DFT results

ZrNbCN (R3m), point defect B$_\text{C}$, 25% B | DFT-PBEsol | length of lattice vector a 3.197 Å | c-axis length 15.74 Å | ⟨d$_{NN}$⟩ (dopant site, 6-fold coordination) 2.268 Å | ΔV$_{atom}$/V$_{atom}$ 1.191 %
SOD-MgO | DFT-PBE | length of lattice vector a 5.632 Å | theoretical density 2.248 g cm⁻³ | average nearest-neighbor distance ⟨d$_{NN}$⟩ 1.991 Å | average bond length from Mg to its 4 closest atoms 1.991 Å; vs experiment: MgO (periclase, Fm-3m): density 3.58 g/cm³ (298 K)